SiH2Cl2 on the Si-terminated (111) surface of CoSi2 precovered with 5.4 Co/nm², in-plane cell area 1.12 nm² by rev-vdW-DF2 (remark: an adsorbed state may be short-lived; it may split as it lands) → net Bader charge of the adsorbate -0.18 e, adsorbate-induced work function change 0.47 eV, ω_max of the adsorbate (harmonic) 1832 1/cm
CH2 adsorbed on Rh(111) precovered with 3.0 CH2CHCH2 per nm², 1.01 nm² cell by rev-vdW-DF2 → net Bader charge of the adsorbate -0.32 e, adsorbate-induced work function change -0.05 eV, ω_max of the adsorbate (harmonic) 2919 1/cm
Al(C2H5)3 on Al/Rh-terminated RhAl(110) with 5.9 preadsorbed Cl atoms/nm², in-plane cell area 1.01 nm² by rev-vdW-DF2 (remark: the layer rearranges into a higher form than its reference, and a lower one may exist; it may split as it lands) → net Bader charge of the adsorbate 0.48 e, adsorbate-induced work function change -0.68 eV, ω_max of the adsorbate (harmonic) 3048 1/cm
Cu(P(CH3)3) adsorbed on Al-terminated θ-CuAl2(001) precovered with 8.2 O per nm², in-plane cell area 1.83 nm² by rev-vdW-DF2 (remark: the surface itself rearranges; the layer rearranges into a lower form than its reference; the layer has a lower arrangement that the search missed; the search may have missed a lower arrangement of the layer) → net Bader charge of the adsorbate -0.73 e, adsorbate-induced work function change -0.62 eV, ω_max of the adsorbate (harmonic) 3038 1/cm
SiH2Cl2 on bare t-W2N(001) (β-Mo2N structure type), molecular adsorption, coverage 0.68 nm⁻² by r2SCAN+rVV10 (remark: the surface is metastable, as it has a lower form; at best metastable, as a reacted form is lower in r2SCAN+rVV10) → net Bader charge of the adsorbate -0.09 e, work function shift upon adsorption -0.61 eV
WBr5 adsorbed on Si-terminated tetragonal WSi2(112) precovered with 3.2 N(CH3)2 per nm², in-plane cell area 1.24 nm² by rev-vdW-DF2 → net Bader charge of the adsorbate -1.25 e, adsorbate-induced work function change 0.89 eV, ω_max of the adsorbate (harmonic) 207 1/cm
SiH3CH3 adsorbed on Si-terminated MnP-type RhSi(011) (axes b < a < c) precovered with 4.4 CH2CHCH2 per nm², 1.58 nm² cell by rev-vdW-DF2 → net Bader charge of the adsorbate 0.00 e, adsorbate-induced work function change -0.03 eV, ω_max of the adsorbate (harmonic) 3026 1/cm
Mo(CH2CHCHCH2)3 on the (110) surface of molybdenum precovered with 9.1 oxygen atoms per nm², in-plane cell area 1.75 nm² by rev-vdW-DF2 → net Bader charge of the adsorbate -1.08 e, adsorbate-induced work function change -0.92 eV, ω_max of the adsorbate (harmonic) 3143 1/cm
SiMe3Cl adsorbed on β-Si3N4(0001) with 6.0 Cl and 6.0 NH per nm², molecular adsorption, coverage 0.67 nm⁻² by r2SCAN+rVV10 → net Bader charge of the adsorbate 0.01 e, adsorption-induced vacuum level shift -0.32 eV
Ru(hfac)2(CO)2 adsorbed on Ru(0001) precovered with 5.0 O per nm², 1.59 nm² cell, hfac: hexafluoroacetylacetonate by rev-vdW-DF2 → net Bader charge of the adsorbate -1.30 e, adsorbate-induced work function change -0.10 eV, ω_max of the adsorbate (harmonic) 3155 1/cm
AsH3 adsorbate on a hydroxylated In2O3(111) surface (bixbyite structure) with a bridging OH coverage of 3.4 per nm², molecular adsorption, coverage 0.56 nm⁻² by r2SCAN+rVV10 → net Bader charge of the adsorbate 0.10 e, adsorption-induced vacuum level shift -0.13 eV
incoming Si atom adsorbed on Ir(211) with 3.7 Si per nm² already on the surface, in-plane cell area 1.09 nm² by rev-vdW-DF2 → net Bader charge of the adsorbate 0.71 e, adsorbate-induced work function change -0.03 eV, ω_max of the adsorbate (harmonic) 265 1/cm